Computed values

According to r²SCAN, grain boundary diffusion of Ta in bcc Mo along the Σ3(112)[1-10] symmetric tilt boundary (remark: this method missed its lab check) has an E_seg relative to the most stable bulk Mo site (negative = bound) of 0.03 eV.